Simulation summary

compound  space group  system  functional  remark  result
CdSO4  Cmcm  (112) surface  r2SCAN  -  specific surface energy 0.4 J/m^2
GaSiO3  P-31m  -  r2SCAN  -  a-axis lattice thermal conductivity at 300 K (r2SCAN, phonon BTE) 49.65 W/(m·K); b-axis κ_l at T = 300 K obtained by solving the BTE with the r²SCAN functional 49.65 W/(m·K); κ_L along c at 300 K (r2SCAN-BTE) 29.91 W/(m·K); Λ_50 at 300 K (phonon BTE, r2SCAN) 293.9 nm; isotropic average of the lattice thermal conductivity tensor at 300 K without isotopic disorder (phonon Boltzmann equation, r2SCAN meta-GGA) 43.65 W/(m·K); four-phonon scattering fraction for heat-carrying modes at 300 K from the Boltzmann transport equation with r2SCAN 2.3 %
ErFe4Al8  I4/mmm  -  r2SCAN+DMFT at 600 K with a fixed double counting  -  relative change in resistivity for a tenfold reduction in the assumed scattering rate 26 %; paramagnetic PF (DMFT, 600 K) 0.1 μW/(cm K²); κ_el (DMFT, PM phase, T = 600 K) 14.2 W/(m·K)
CuNpTe2  P21/c  (110) surface  r2SCAN  -  specific surface energy 0.4 J/m^2
LiLuS2  No. 166  -  r2SCAN  -  computed band-gap energy 2.4 eV
Au2SnO3  P212121  -  G₀W₀@r2SCAN  -  electron complexity factor (G0W0) 2; G0W0 electron effective mass along the lightest direction 0.49 m_e; electron effective mass m* from one-shot GW along the axis of largest mass 1.81 m_e; assured electron complexity factor (G0W0) 2; assured electron density-of-states effective mass (G0W0) 1.13 m_e
SrZn2As2  P-3m1  -  HSE06  -  computed minimum vertical gap between the valence and conduction bands 1.10 eV; computed band gap including spin-orbit coupling 0.99 eV; ρ 5.40 g/cm3; signed distance to the hull of all other phases (positive above) -96 meV/atom
Dy3Cu3Sb4  No. 220  -  HSE06  4f levels left out  computed minimum vertical gap between the valence and conduction bands 0.69 eV
Cu4HfSe4  No. 121  -  r2SCAN  -  maximum directional lattice thermal conductivity at 300 K from the Boltzmann transport equation with r2SCAN 2.42 W/(m·K)
orthorhombic Lu2Mo3O12  -  -  r2SCAN with independent particles and HSE06's gap, at long wavelengths  -  IPA birefringence Δn(0) in the static limit 0.008; zero-frequency IPA refractive index n(0) 1.79
CdRuO4  P-1  -  r2SCAN  -  E_form -1.0 eV atom⁻¹
La3GdO  Pm-3m  -  HSE06  -  computed band-gap energy 0.0 eV